crystal	space group	system	method	result
monoclinic Si<sub>2</sub>CGe	Cm	Ge<sub>Si</sub> (q = 0) center (site 4 of 6), supercell size: 36 atoms	PBEsol	average outward displacement of the defect's nearest neighbors 0.047 angstrom; maximum host-atom displacement 0.103 angstrom
tetragonal ZrHf<sub>3</sub>N<sub>4</sub>	P4/mmm	Vac<sub>N</sub> (q = 0) center (next to 2 Hf and 4 Zr), 32-atom simulation cell, with respect to the elemental phases	PET-OMat-S (machine-learned potential)	ΔE<sub>f</sub> 3.16 eV
monoclinic B<sub>5</sub>N<sub>2</sub>P<sub>2</sub>As	Cm	Vac<sub>B</sub> (q = 0) center (site 2 of 5), supercell size: 40 atoms	PBE	maximum host-atom displacement 0.223 angstrom
orthorhombic Mo<sub>3</sub>V	Cmmm	-	PBEsol	lattice parameter along the a axis 3.095 angstrom; lattice constant b 4.415 angstrom; c lattice constant 8.637 angstrom; calculated density 9.531 g cm⁻³; mean distance to the closest neighbouring atom 2.629 angstrom; minimum distance between any two atoms 2.607 angstrom